Computed values

Calculations on Tc on Mg's site in MgO (Fm-3m) (charge +2, spin 3/2, about Oh symmetry, nucleus: Tc with 6 O at 2.02 Å, part of the defect and with the most spin) with DD-PBE0 on HSE06 geometries (remark: transition-metal guests' couplings missed their lab check; the orbital term is left out, and may be large) yield an isotropic ⁹⁹Tc hyperfine coupling a of -381 MHz and a technetium-99 anisotropic hyperfine coupling b (A∥ = a + 2b) of 0.00 MHz.